First-principles data

Within HSE12, YCuSTe (R-3m) (remark: without LO-TO splitting) is found to have a highest Γ-point phonon frequency of 298 1/cm.

Within PBEsol, InGaB2P4 (Amm2) is found to have a lattice constant a of 3.515 Å, a lattice parameter b of 7.054 Å, a c lattice constant of 10.68 Å, a density of 4.141 g/cm3 and an average nearest-neighbour interatomic distance of 2.127 Å.